We ran PET-OMAD-S (machine-learned potential) on In3N7Sc3Y (space group R3m, #160) and found that its cell volume per atom is 12.2 Å³/atom.

When Cr3O8W (space group Cmmm, #65) ((001)-plane biaxial strain: +0.8%) is calculated with GGA-PBEsol, the a-axis length is 6.383 Å, the unit-cell edge length b is 6.521 Å, the lattice constant c is 5.816 Å, the mass per unit volume is 6.418 g/cm^3, the mean nearest-neighbour distance is 1.916 Å and the distance from chromium to the closest atom in its first coordination shell is 1.898 Å.

We ran GGA-PBEsol on AlO3Y (space group P3m1, #156) (remark: without LO-TO splitting) and found that its highest-frequency Γ mode without LO–TO splitting is 730 1/cm.

When ordered Mg0.75Zn0.25O (space group R-3m, #166) ((0001)-plane biaxial strain: -3%) is calculated with rigid-ion Morse (force field), the cell volume per atom is 9.0 Å³/atom.

We ran GGA-PBEsol on CdPbSe2 (space group Pmn21, #31) and found that its cell volume per atom is 26.3 Å³/atom.

We ran r²SCAN on wurtzite Si0.5Ge0.5 and found that its calculated lowest direct bandgap is 0.679 eV.

When Ge2MoSi2W (space group Amm2, #38) is calculated with PET-MAD-S 1.6 (machine-learned potential), the cell volume per atom is 14.1 Å³/atom.

When ordered In0.5Ga0.5N (space group Cm, #8) (uniaxial strain ε = +3% along [001]) is calculated with PET-OMat-S (machine-learned potential), the elastic strain energy is 8.865 meV/atom and the stress along the uniaxial loading direction (positive for tension) is 6.907 GPa.